Computed values

* N2H4(ads) on Mo(110) precovered with cyclopentadienyl (Cp) groups at 1.7 per nm², 1.75 nm² surface supercell: optB88-vdW//rev-vdW-DF2 (remark: the same calculation in rev-vdW-DF2 missed its lab check on clean surfaces; the clean surface's cell may differ in width) change in adsorption energy relative to the clean surface (positive = weaker binding) 0.30 eV